Formula	Space group	Case	Method	WF [eV]
monoclinic Co$_{3}$In$_{2}$O$_{8}$	C2/m, No. 12	(110)-oriented surface, 14.8 Å thin film	r²SCAN	5.39